First-principles data

gas-phase reaction CrO2Cl2 + NH3 → CrO2Cl(NH2) + HCl | PBE0-D3(BJ) (remark: not checked against measurements; the barrier from the reactants' complex may be much higher) | H$_{TS}$ − ΣH(separated reactants) at 298 K, one step 65.6 kJ mol⁻¹ | ΔS$_{act}$ at 298 K, 1 bar (one step, reactants at infinite separation) -139 J/(mol K)
the gas-phase reaction La(NMe2)3 → LaH(NMe2)2 + MeN=CH2 | PBE0-D3(BJ) (remark: not checked against measurements; the saddle lies below the separated products) | enthalpy of activation, ΔH‡, at T = 298 K for one step 120.2 kJ mol⁻¹ | S$_{TS}$ − S$_{reactants}$ at 298 K and 1 bar, single step 6 J/(mol K)
gas-phase reaction ZnH(OMe) → ZnH2 + HCHO | CCSD(T)//PBE0-D3(BJ) (remark: not checked against measurements) | enthalpy of activation, ΔH‡, at T = 298 K for one step 152.6 kJ mol⁻¹
gas-phase reaction GaH2(nPr) → GaH3 + propene | CCSD(T)//PBE0-D3(BJ) (remark: the same calculation in ωB97M-V missed its lab check) | enthalpy of activation, ΔH‡, at T = 298 K for one step 122.7 kJ mol⁻¹
the gas-phase oxidative addition Pt(acac)2 + H2O → PtH(acac)2(OH), acac: acetylacetonate | PW6B95-D3(BJ)//ωB97X-D3(BJ) (remark: the same calculation in ωB97M-V missed its lab check on activation energies) | enthalpy of the singlet transition state relative to the separated reactants at 298 K 204.3 kJ mol⁻¹
gas-phase abstraction Ir(MeCp)(chd) + H → Ir(cyclo[C(CH2)CHCHCHCH])(chd) + H2, chd: 1,3-cyclohexadiene | ωB97M-V//ωB97X-D3(BJ) (remark: this method missed its lab check on activation energies) | enthalpy barrier at 298 K with respect to the free reactants on the doublet potential energy surface 31.0 kJ mol⁻¹
the gas-phase ligand exchange SiHCl3 + AlI3 → SiCl3I + AlHI2 | CCSD(T)//ωB97X-D3(BJ) (remark: not checked against measurements; its basis overbinds saddles with such heavy atoms, so the barrier is probably too low) | enthalpy of the singlet transition state relative to the separated reactants at 298 K 94.7 kJ mol⁻¹
the gas-phase protolysis Pt(MeCp)(CH3)3 + CH3CH(CH3)OH → Pt(CH3CH(CH3)O)(MeCp)(CH3)2 + CH4 | r²SCAN-D4//ωB97X-D3(BJ) (remark: the same calculation in ωB97M-V missed its lab check on activation energies) | enthalpy of the singlet transition state relative to the separated reactants at 298 K 147.6 kJ mol⁻¹
gas-phase reaction ZnMe(OMe) → ZnHMe + HCHO | PBE0-D3(BJ) (remark: not checked against measurements) | enthalpy of activation, ΔH‡, at T = 298 K for one step 151.6 kJ mol⁻¹ | S$_{TS}$ − S$_{reactants}$ at 298 K and 1 bar, single step -14 J/(mol K)
gas-phase oxidative addition Rh(EtCp)(CO) + NH3 → RhH(EtCp)(NH2)(CO) | r²SCAN-D4//ωB97X-D3(BJ) (remark: the same calculation in ωB97M-V missed its lab check on activation energies) | enthalpy of the singlet transition state relative to the separated reactants at 298 K -23.0 kJ mol⁻¹
gas-phase reaction AsI3 + H2O → AsI2(OH) + HI | CCSD(T)//PBE0-D3(BJ) (remark: not checked against measurements; the barrier from the reactants' complex may be much higher) | H$_{TS}$ − ΣH(separated reactants) at 298 K, one step 81.3 kJ mol⁻¹
the gas-phase reaction Mo(NEtMe)6 + H2O → Mo(NEtMe)5(OH) + HNEtMe | ωB97M(2)//PBE0-D3(BJ) (remark: not checked against measurements; the barrier from the reactants' complex may be much higher) | H$_{TS}$ − ΣH(separated reactants) at 298 K, one step 182.7 kJ mol⁻¹